compound & case & functional & remark & ν$_{res}$, lowest resonant scattering frequency of phonons, sharp or broad, from phase shifts [THz] \\
\hline
4H-SiC & K dopant on a Si site, 4H, site Si_k, q = +1, 2S = 2 & HSE06 (partly with r2SCAN force constants) + T-matrix & not checked against measurements; the defect's scattering is probably a little low; a charged defect's resonance can depend on the cell's size; leaves out scattering by the defect's spin or reorientation; from a small supercell, whose images affect the defect strongly & 4.5 \\